When the (0 1 0) face of orthorhombic Y2Mn2B7C [Pmc21, No. 26] is calculated with r2SCAN, the surface energy γ is 2.0 J/m^2. When the (0 0 1) face of monoclinic Ti12Pt2Au4C9 [C2/m, No. 12] is calculated with r2SCAN, the surface energy γ is 0.9 J/m^2.